diamond-cubic Ge (space group Fd-3m), N substitutional complexed with a C substitutional (N_{Ge}–C_{Ge}), at the measured lattice, charge -2, spin 1/2, about C1 symmetry, nucleus: Ge with 3 Ge at 2.49 to 2.54 Å, 3.22 Å from the atom with the most spin | DD-PBE0 on HSE06 geometries (remark: probably depends on the cell's size; rough, as it's sensitive to the k-mesh; the isotropic part lacks core polarization) | isotropic ⁷³Ge hyperfine coupling a -120 MHz | axial ⁷³Ge hyperfine coupling b (A∥ = a + 2b) -4.39 MHz